First-principles data

GGA-PBE predicts that TlI-type TlCl has an E − E_rocksalt of 19.50 meV/atom.

r²SCAN gives Co2 Ir1 (space group No. 140) (remark: doubtful: it includes the strain energy of another functional's geometry) an E_f of 0.36 eV atom⁻¹.

GGA-PBEsol gives rutile SnO2 (space group No. 136) (-1% uniaxial deformation along [001]) a theoretical band-gap energy of 0.95 eV. In experiments on unstrained SnO2 (P42/mnm), the band gap is 3.6 eV (bulk).

MS2 predicts that HfGeSi2O8 (space group I-4m2) has a CBM effective mass of 0.37 m_0.

PBE+D3(BJ) gives Br1 I1 Ni1 (space group No. 160) (under biaxial strain of +3% in the (0001) plane, other dimensions fixed) a net magnetization of 0.00 μB/atom.

r²SCAN predicts that Al1 C2 Cu1 O6 (space group No. 148) (remark: doubtful) has a harmonic average of the effective mass of holes over crystal directions of 6.806 m_0.

GGA-PBE predicts that AgCuCl2 (space group P3m1) (at 4 GPa) (remark: without LO-TO splitting) has a highest-frequency Γ mode without LO–TO splitting of 290 cm⁻¹.

MACE-MPA-0 (machine-learned potential) predicts that Cu1 Ga2 In1 (space group No. 123) (remark: doubtful: it relaxed to a cell whose proportions differ from the given one's by over 8%) has an atomic volume of 18.7 Å3/atom.

GGA-PBEsol predicts that In2Al2PBi3 (space group Pmm2) (+1.5% shear strain between [001] and [100]) has a mean nearest-neighbor separation of 2.617 angstrom, a shortest bond length from Bi to its first coordination sphere of 2.727 angstrom and a first-shell Bi bond distance (max.) of 2.879 angstrom.

DFT-LDA gives GeBi2S2Te2 (space group R3m) an E_f of -0.09 eV atom⁻¹.

rev-vdW-DF2 gives SnGeSc2Te5 (space group R3m) a crystal density of 5.653 g/cm^3, a mean nearest-neighbor separation of 2.883 angstrom, a lattice constant a of 4.129 angstrom, a lattice parameter c of 54.85 angstrom and a mean Sc-site bond distance (CN = 6) of 2.938 angstrom.

GGA-PBE predicts that MnFe6Pt (space group Cmmm) (at 4.5 GPa) has a net magnetization of 2.10 μB/atom.

SevenNet-l3i5 (machine-learned potential) predicts that Al1 Ga2 Lu1 O6 (space group No. 146) (-2% uniaxial deformation along [0001]) has a strain energy Es of 2.894 meV/atom and a uniaxial normal stress (compression negative) of -4.429 GPa.

PET-OMat-S (machine-learned potential) predicts that O6 Sn1 Sr2 Zr1 (space group No. 83) (ε_biax = +0.5% in the (110) plane) has a strain energy Es of 0.681 meV/atom and an average in-plane normal stress (+ tensile, − compressive) of 1.555 GPa.

PBE+D3(BJ) predicts that ordered WS0.75Se1.25 (space group No. 156) (ε_biax = -2% in the (0001) plane) has a theoretical direct band gap of 1.370 eV.

GGA-PBE gives Co2 Ni3 Si10 (space group No. 71) an atomic volume of 13.0 Å3/atom.